According to HSE06, Rh2PtZn (I-4m2) has a calculated bandgap of 0.00 eV.
According to HSE06, PdPtSe4 (P2/m, no. 10) has a calculated bandgap of 0.00 eV.
According to HSE06, Ag(PF6)2 (P-1) has a calculated bandgap of 2.92 eV.
According to HSE06, NaPSe4 (Ama2) has a calculated bandgap of 0.80 eV.
At the r²SCAN level, PdAg5 (Cmmm, no. 65) shows a calculated bandgap of 0.00 eV.
According to r²SCAN, Cs2PdHg2H4 (I4/mmm, no. 139) has a calculated bandgap of 0.56 eV.
According to r²SCAN, Co2AlGe (Fm-3m, no. 225) has a calculated bandgap of 0.00 eV.
According to HSE06, In2Te3 (P-3m1, no. 164) has a calculated bandgap of 0.00 eV. In experiments on In2Te3 (F-43m), the band gap is 1.0 eV (298 K).
At the HSE06 level, C18H10Cl4N2 (P-1, no. 2) shows a calculated bandgap of 3.68 eV.
At the HSE06 level, Al2TiI6Br2 (C2/m, no. 12) shows a calculated bandgap of 2.99 eV.
According to HSE06, Sr2LuCrO6 (C2/m, no. 12) has a calculated bandgap of 1.53 eV.
According to HSE06, Bi2CuSnS5 (Cmc21) has a calculated bandgap of 0.00 eV.